Computed values

Compound  Space group  Case  Method  Remark  Result
trigonal ordered Sc0.5Ga0.5N  P3m1, #156  -  DFT (PBEsol)  -  formation energy -1.14 eV per atom
calcite-type ScBO3  R-3c  at 3 GPa  DFT (r2SCAN)  doubtful  hole mass (harmonic mean over directions) 1.725 m_e
trigonal Pb2SnS3  P-3m1, #164  -  PET-OMAD-S (machine-learned potential)  -  elastic constant C44 46.39 GPa; Poisson's ratio (Hill average) 0.293; longitudinal speed of sound in a polycrystal 3.527 km/s; transverse speed of sound in a polycrystal 1.908 km/s; elastic Debye temperature 216.8 K
RuCuTi2  P4/mmm  on the lattice of RuCuAl2  DFT (PBEsol)  -  phonon-limited resistivity at 300 K 35.2 μΩ cm
tetragonal MgZn2S2Se  I-4m2, #119  -  HSE06@PBE  -  calculated band gap 3.10 eV
rocksalt LaP  Fm-3m, #225  under 4 GPa pressure  DFT (PBEsol)  doubtful  density of states within about 0.2 eV of the Fermi level 0.129 states/eV per atom
15R-SiC  -  -  MEAM (force field)  -  energy relative to the zinc blende structure 4.97 meV/atom
breithauptite (NiSb)  P63/mmc, #194  under 15 GPa pressure  DFT (LDA)  -  density of states within about 0.2 eV of the Fermi level 0.423 states/eV per atom